| Crystal | Space group | Theory | Remark | Highest optical phonon frequency at Γ [1/cm] |
|---|---|---|---|---|
| ordered Sr$_{0.5}$Ca$_{0.5}$SnTe$_{0.5}$S$_{1.5}$ | Pm | r2SCAN | without LO-TO splitting | 258 |